First-principles data

(V_O + 2H) defect near the interface of Al2O3 with the In0.5Ga0.5As(110) substrate, interface 1: top In0.5Ga0.5As(110) face/a-Al2O3, site 0.3 Å into the Al2O3
functional: HISS
remark: one site in one model; includes a wider rearrangement of the stack; not checked against measurements
passivation reaction energy relative to H2 molecules, with the Fermi level at In0.5Ga0.5As midgap (negative if exothermic): -0.10 eV